Simulation summary

formula & space group & system & functional & remark & formation energy [eV] \\
\hline
Bi$_{2}$Sb$_{4}$Se$_{2}$Te$_{7}$ & P1, No. 1 & neutral missing Sb atom (site 3 of 4), 30-atom cell, from the pure elements & PBE+D3(BJ) & doubtful & 1.84 \\
TiZrPTe2 & - & neutral Te-on-P antisite (next to 4 Ti and 2 Zr) in a sheet, 20-atom cell, from the pure elements & DFT-PBE & - & 1.68 \\
Cd$_{2}$S$_{3}$Zn & Cmc2$_{1}$, No. 36 & neutral Cd antisite on the Zn site, 24-atom cell, from the pure elements & PET-OMat-S (machine-learned potential) & - & 0.35 \\
ScTiN2 & Pmmn & neutral N vacancy (next to 4 Sc and 2 Ti), 32-atom cell, from the pure elements & SCAN & doubtful: it includes the strain energy of another functional's geometry & 3.93 \\